Relaxed structures from a DFT study of these cases, among others:
- an antiparallel bilayer of GaSe-type InTe in AbbA BaaB stacking; sites lettered from the bottom, anions in capitals
- an antiparallel bilayer of GaSe-type InTe in AbbA CbbC stacking; sites lettered from the bottom, anions in capitals
- an antiparallel bilayer of GaSe-type InTe midway between AbbA BaaB and AbbA CbbC stacking; sites lettered from the bottom, anions in capitals
- an antiparallel bilayer of GaSe-type InTe in AbbA AccA stacking; sites lettered from the bottom, anions in capitals
- an antiparallel bilayer of GaSe-type InTe sliding from AbbA BaaB to AbbA CbbC stacking; sites lettered from the bottom, anions in capitals
- an antiparallel bilayer of GaSe-type InTe with its upper layer shifted 1/6 of the cell's long diagonal from AbbA AccA stacking; sites lettered from the bottom, anions in capitals
- an antiparallel bilayer of GaSe-type InTe with its upper layer shifted 5/12 of the cell's long diagonal from AbbA AccA stacking; sites lettered from the bottom, anions in capitals
- an antiparallel bilayer of GaSe-type InTe with its upper layer shifted 7/12 of the cell's long diagonal from AbbA AccA stacking; sites lettered from the bottom, anions in capitals

They can include metastable forms, forms that only their symmetry keeps from distorting, and reference structures, such as a clean host or a free molecule. Many lattices were held, and may come from another functional.

A free-standing sheet (4 In and 4 Te atoms), relaxed in r2SCAN+rVV10:
8
Lattice="3.7216 -2.1487 0 3.7216 2.1487 0 0 0 29" pbc="T T F"
Te 0 0 6.808
In 2.481 0 8.2
In 2.481 0 10.982
Te 0 0 12.376
Te 0 0 16.624
In 4.962 0 18.018
In 4.962 0 20.8
Te 0 0 22.192

A free-standing sheet (4 In and 4 Te atoms), relaxed in r2SCAN+rVV10 with the layers' lateral shift held:
8
Lattice="3.7216 -2.1487 0 3.7216 2.1487 0 0 0 29" pbc="T T F"
Te 0.024 0 6.988
In 2.506 0 8.38
In 2.46 0 11.161
Te 7.416 0 12.555
Te 1.268 0 16.445
In 6.224 0 17.839
In 6.178 0 20.62
Te 1.216 0 22.012

A free-standing sheet (4 In and 4 Te atoms), relaxed in r2SCAN+rVV10:
8
Lattice="3.7216 -2.1487 0 3.7216 2.1487 0 0 0 29" pbc="T T F"
Te 0 0 7.219
In 2.481 0 8.611
In 2.481 0 11.392
Te 0 0 12.786
Te 2.481 0 16.214
In 0 0 17.608
In 0 0 20.389
Te 2.481 0 21.781

A free-standing sheet (4 In and 4 Te atoms), relaxed in r2SCAN+rVV10 with the layers' lateral shift held:
8
Lattice="3.7216 -2.1487 0 3.7216 2.1487 0 0 0 29" pbc="T T F"
Te 7.431 0 7.187
In 2.468 0 8.579
In 2.494 0 11.361
Te 0.013 0 12.754
Te 3.088 0 16.246
In 0.608 0 17.639
In 0.633 0 20.421
Te 3.114 0 21.813

A free-standing sheet (4 In and 4 Te atoms), relaxed in r2SCAN+rVV10 with the layers' lateral shift held:
8
Lattice="3.7216 -2.1487 0 3.7216 2.1487 0 0 0 29" pbc="T T F"
Te 7.44 0 7.157
In 2.477 0 8.549
In 2.486 0 11.331
Te 0.002 0 12.724
Te 3.72 0 16.276
In 1.235 0 17.669
In 1.244 0 20.451
Te 3.725 0 21.843

A free-standing sheet (4 In and 4 Te atoms), relaxed in r2SCAN+rVV10 with the layers' lateral shift held:
8
Lattice="3.7216 -2.1487 0 3.7216 2.1487 0 0 0 29" pbc="T T F"
Te 0.008 0 7.206
In 2.489 0 8.598
In 2.476 0 11.379
Te 7.432 0 12.772
Te 4.353 0 16.228
In 1.866 0 17.621
In 1.853 0 20.402
Te 4.334 0 21.794

A free-standing sheet (4 In and 4 Te atoms), relaxed in r2SCAN+rVV10:
8
Lattice="3.7216 -2.1487 0 3.7216 2.1487 0 0 0 29" pbc="T T F"
Te 0 0 7.261
In 2.481 0 8.653
In 2.481 0 11.435
Te 0 0 12.827
Te 4.962 0 16.173
In 2.481 0 17.565
In 2.481 0 20.347
Te 4.962 0 21.739

A free-standing sheet (4 In and 4 Te atoms), relaxed in r2SCAN+rVV10 with the layers' lateral shift held:
8
Lattice="3.7216 -2.1487 0 3.7216 2.1487 0 0 0 29" pbc="T T F"
Te 7.423 0 6.985
In 2.461 0 8.377
In 2.498 0 11.158
Te 0.024 0 12.552
Te 6.179 0 16.448
In 3.705 0 17.842
In 3.742 0 20.623
Te 6.223 0 22.015

A free-standing sheet (2 In and 2 Te atoms), relaxed in r2SCAN+rVV10:
4
Lattice="3.7216 -2.1487 0 3.7216 2.1487 0 0 0 29" pbc="T T F"
Te 0 0 11.717
In 2.481 0 13.109
In 2.481 0 15.891
Te 0 0 17.283

A free-standing sheet (4 In and 4 Te atoms), relaxed in rev-vdW-DF2:
8
Lattice="3.7444 -2.1618 0 3.7444 2.1618 0 0 0 29" pbc="T T F"
Te 0 0 6.809
In 2.496 0 8.219
In 2.496 0 11.019
Te 0 0 12.433
Te 0 0 16.567
In 4.993 0 17.981
In 4.993 0 20.781
Te 0 0 22.191

A free-standing sheet (4 In and 4 Te atoms), relaxed in rev-vdW-DF2 with the layers' lateral shift held:
8
Lattice="3.7444 -2.1618 0 3.7444 2.1618 0 0 0 29" pbc="T T F"
Te 0.03 0 6.988
In 2.526 0 8.397
In 2.47 0 11.198
Te 7.456 0 12.612
Te 1.281 0 16.388
In 6.267 0 17.802
In 6.211 0 20.603
Te 1.218 0 22.012

A free-standing sheet (4 In and 4 Te atoms), relaxed in rev-vdW-DF2:
8
Lattice="3.7444 -2.1618 0 3.7444 2.1618 0 0 0 29" pbc="T T F"
Te 0 0 7.225
In 2.496 0 8.634
In 2.496 0 11.435
Te 0 0 12.85
Te 2.496 0 16.15
In 0 0 17.565
In 0 0 20.366
Te 2.496 0 21.775

A free-standing sheet (4 In and 4 Te atoms), relaxed in rev-vdW-DF2 with the layers' lateral shift held:
8
Lattice="3.7444 -2.1618 0 3.7444 2.1618 0 0 0 29" pbc="T T F"
Te 7.475 0 7.197
In 2.483 0 8.606
In 2.51 0 11.406
Te 0.014 0 12.821
Te 3.106 0 16.179
In 0.611 0 17.594
In 0.638 0 20.394
Te 3.134 0 21.803

A free-standing sheet (4 In and 4 Te atoms), relaxed in rev-vdW-DF2 with the layers' lateral shift held:
8
Lattice="3.7444 -2.1618 0 3.7444 2.1618 0 0 0 29" pbc="T T F"
Te 7.486 0 7.176
In 2.494 0 8.585
In 2.501 0 11.385
Te 0 0 12.8
Te 3.744 0 16.2
In 1.243 0 17.615
In 1.251 0 20.415
Te 3.747 0 21.824

A free-standing sheet (4 In and 4 Te atoms), relaxed in rev-vdW-DF2 with the layers' lateral shift held:
8
Lattice="3.7444 -2.1618 0 3.7444 2.1618 0 0 0 29" pbc="T T F"
Te 0.013 0 7.236
In 2.509 0 8.646
In 2.487 0 11.447
Te 7.472 0 12.86
Te 4.386 0 16.14
In 1.881 0 17.553
In 1.859 0 20.354
Te 4.355 0 21.764

A free-standing sheet (4 In and 4 Te atoms), relaxed in rev-vdW-DF2:
8
Lattice="3.7444 -2.1618 0 3.7444 2.1618 0 0 0 29" pbc="T T F"
Te 0 0 7.306
In 2.496 0 8.715
In 2.496 0 11.517
Te 0 0 12.929
Te 4.993 0 16.071
In 2.496 0 17.483
In 2.496 0 20.285
Te 4.993 0 21.694

A free-standing sheet (4 In and 4 Te atoms), relaxed in rev-vdW-DF2 with the layers' lateral shift held:
8
Lattice="3.7444 -2.1618 0 3.7444 2.1618 0 0 0 29" pbc="T T F"
Te 7.462 0 6.99
In 2.47 0 8.399
In 2.518 0 11.2
Te 0.031 0 12.614
Te 6.21 0 16.386
In 3.722 0 17.8
In 3.771 0 20.601
Te 6.267 0 22.01

A free-standing sheet (2 In and 2 Te atoms), relaxed in rev-vdW-DF2:
4
Lattice="3.7444 -2.1618 0 3.7444 2.1618 0 0 0 29" pbc="T T F"
Te 0 0 11.691
In 2.496 0 13.1
In 2.496 0 15.9
Te 0 0 17.309

A free-standing sheet (4 In and 4 Te atoms), relaxed in optB86b-vdW:
8
Lattice="3.7324 -2.1549 0 3.7324 2.1549 0 0 0 29" pbc="T T F"
Te 0 0 6.815
In 2.488 0 8.228
In 2.488 0 11.022
Te 0 0 12.441
Te 0 0 16.559
In 4.976 0 17.978
In 4.976 0 20.772
Te 0 0 22.185

A free-standing sheet (4 In and 4 Te atoms), relaxed in optB86b-vdW with the layers' lateral shift held:
8
Lattice="3.7324 -2.1549 0 3.7324 2.1549 0 0 0 29" pbc="T T F"
Te 0.032 0 6.993
In 2.52 0 8.407
In 2.46 0 11.201
Te 7.429 0 12.619
Te 1.28 0 16.381
In 6.249 0 17.799
In 6.188 0 20.593
Te 1.212 0 22.007

A free-standing sheet (4 In and 4 Te atoms), relaxed in optB86b-vdW:
8
Lattice="3.7324 -2.1549 0 3.7324 2.1549 0 0 0 29" pbc="T T F"
Te 0 0 7.227
In 2.488 0 8.64
In 2.488 0 11.436
Te 0 0 12.855
Te 2.488 0 16.145
In 0 0 17.564
In 0 0 20.36
Te 2.488 0 21.773

A free-standing sheet (4 In and 4 Te atoms), relaxed in optB86b-vdW with the layers' lateral shift held:
8
Lattice="3.7324 -2.1549 0 3.7324 2.1549 0 0 0 29" pbc="T T F"
Te 7.45 0 7.195
In 2.474 0 8.608
In 2.502 0 11.403
Te 0.015 0 12.821
Te 3.095 0 16.179
In 0.608 0 17.597
In 0.636 0 20.392
Te 3.125 0 21.805

A free-standing sheet (4 In and 4 Te atoms), relaxed in optB86b-vdW with the layers' lateral shift held:
8
Lattice="3.7324 -2.1549 0 3.7324 2.1549 0 0 0 29" pbc="T T F"
Te 7.462 0 7.173
In 2.485 0 8.587
In 2.494 0 11.382
Te 0.001 0 12.8
Te 3.731 0 16.2
In 1.239 0 17.618
In 1.247 0 20.413
Te 3.735 0 21.827

A free-standing sheet (4 In and 4 Te atoms), relaxed in optB86b-vdW with the layers' lateral shift held:
8
Lattice="3.7324 -2.1549 0 3.7324 2.1549 0 0 0 29" pbc="T T F"
Te 0.013 0 7.234
In 2.501 0 8.648
In 2.479 0 11.443
Te 7.448 0 12.861
Te 4.371 0 16.139
In 1.875 0 17.557
In 1.853 0 20.352
Te 4.341 0 21.766

A free-standing sheet (4 In and 4 Te atoms), relaxed in optB86b-vdW:
8
Lattice="3.7324 -2.1549 0 3.7324 2.1549 0 0 0 29" pbc="T T F"
Te 0 0 7.301
In 2.488 0 8.715
In 2.488 0 11.51
Te 0 0 12.927
Te 4.976 0 16.073
In 2.488 0 17.49
In 2.488 0 20.285
Te 4.976 0 21.699

A free-standing sheet (4 In and 4 Te atoms), relaxed in optB86b-vdW with the layers' lateral shift held:
8
Lattice="3.7324 -2.1549 0 3.7324 2.1549 0 0 0 29" pbc="T T F"
Te 7.436 0 6.994
In 2.46 0 8.408
In 2.512 0 11.203
Te 0.033 0 12.621
Te 6.188 0 16.379
In 3.708 0 17.797
In 3.761 0 20.592
Te 6.249 0 22.006

A free-standing sheet (2 In and 2 Te atoms), relaxed in optB86b-vdW:
4
Lattice="3.7324 -2.1549 0 3.7324 2.1549 0 0 0 29" pbc="T T F"
Te 0 0 11.69
In 2.488 0 13.104
In 2.488 0 15.896
Te 0 0 17.31

A free-standing sheet (2 In and 2 Te atoms), relaxed in LDA with the lattice free:
4
Lattice="3.6688 -2.1182 0 3.6688 2.1182 0 0 0 20" pbc="T T F"
Te 0 0 7.247
In 2.446 0 8.632
In 2.446 0 11.368
Te 0 0 12.753

A free-standing sheet (4 In and 4 Te atoms), relaxed in LDA:
8
Lattice="3.6688 -2.1182 0 3.6688 2.1182 0 0 0 29" pbc="T T F"
Te 0 0 6.968
In 2.446 0 8.353
In 2.446 0 11.088
Te 0 0 12.477
Te 0 0 16.523
In 4.892 0 17.912
In 4.892 0 20.647
Te 0 0 22.032

A free-standing sheet (4 In and 4 Te atoms), relaxed in LDA with the layers' lateral shift held:
8
Lattice="3.6688 -2.1182 0 3.6688 2.1182 0 0 0 29" pbc="T T F"
Te 0.024 0 7.146
In 2.47 0 8.531
In 2.425 0 11.267
Te 7.311 0 12.658
Te 1.249 0 16.342
In 6.136 0 17.733
In 6.091 0 20.469
Te 1.199 0 21.854

A free-standing sheet (4 In and 4 Te atoms), relaxed in LDA:
8
Lattice="3.6688 -2.1182 0 3.6688 2.1182 0 0 0 29" pbc="T T F"
Te 0 0 7.401
In 2.446 0 8.786
In 2.446 0 11.523
Te 0 0 12.918
Te 2.446 0 16.082
In 0 0 17.477
In 0 0 20.214
Te 2.446 0 21.599

A free-standing sheet (4 In and 4 Te atoms), relaxed in LDA with the layers' lateral shift held:
8
Lattice="3.6688 -2.1182 0 3.6688 2.1182 0 0 0 29" pbc="T T F"
Te 7.321 0 7.375
In 2.429 0 8.76
In 2.463 0 11.497
Te 0.017 0 12.89
Te 3.04 0 16.11
In 0.594 0 17.503
In 0.629 0 20.24
Te 3.074 0 21.625

A free-standing sheet (4 In and 4 Te atoms), relaxed in LDA with the layers' lateral shift held:
8
Lattice="3.6688 -2.1182 0 3.6688 2.1182 0 0 0 29" pbc="T T F"
Te 7.333 0 7.343
In 2.441 0 8.728
In 2.453 0 11.466
Te 0.003 0 12.859
Te 3.666 0 16.141
In 1.216 0 17.534
In 1.228 0 20.272
Te 3.674 0 21.657

A free-standing sheet (4 In and 4 Te atoms), relaxed in LDA with the layers' lateral shift held:
8
Lattice="3.6688 -2.1182 0 3.6688 2.1182 0 0 0 29" pbc="T T F"
Te 0.013 0 7.416
In 2.459 0 8.801
In 2.437 0 11.539
Te 7.321 0 12.931
Te 4.297 0 16.069
In 1.843 0 17.461
In 1.822 0 20.199
Te 4.267 0 21.584

A free-standing sheet (4 In and 4 Te atoms), relaxed in LDA:
8
Lattice="3.6688 -2.1182 0 3.6688 2.1182 0 0 0 29" pbc="T T F"
Te 0 0 7.495
In 2.446 0 8.88
In 2.446 0 11.618
Te 0 0 13.01
Te 4.892 0 15.99
In 2.446 0 17.382
In 2.446 0 20.12
Te 4.892 0 21.505

A free-standing sheet (4 In and 4 Te atoms), relaxed in LDA with the layers' lateral shift held:
8
Lattice="3.6688 -2.1182 0 3.6688 2.1182 0 0 0 29" pbc="T T F"
Te 7.318 0 7.145
In 2.427 0 8.531
In 2.462 0 11.267
Te 0.022 0 12.657
Te 6.092 0 16.343
In 3.653 0 17.733
In 3.688 0 20.469
Te 6.134 0 21.855

A free-standing sheet (2 In and 2 Te atoms), relaxed in LDA:
4
Lattice="3.6688 -2.1182 0 3.6688 2.1182 0 0 0 29" pbc="T T F"
Te 0 0 11.747
In 2.446 0 13.132
In 2.446 0 15.868
Te 0 0 17.253

A free-standing sheet (4 In and 4 Te atoms), relaxed in r2SCAN+rVV10 with the layers' lateral shift held:
8
Lattice="3.7216 -2.1487 0 3.7216 2.1487 0 0 0 29" pbc="T T F"
Te 3.718 2.122 7.088
In 2.478 -0.028 8.48
In 2.485 0.024 11.261
Te 3.724 -2.118 12.655
Te 3.719 0.506 16.345
In 1.236 0.514 17.739
In 1.244 0.565 20.52
Te 3.725 0.564 21.912
